Computed values

| formula | space group | system | theory | remark | density of states within about 0.4 eV of the Fermi level [states/eV per atom] |
|---|---|---|---|---|---|
| NbMoS4 | P-3m1 | +0.8% biaxial strain in the (0001) plane | PBE+D3(BJ) | doubtful: the average over energy may be far from the value at the Fermi level itself, and can even change the other way | 0.353 |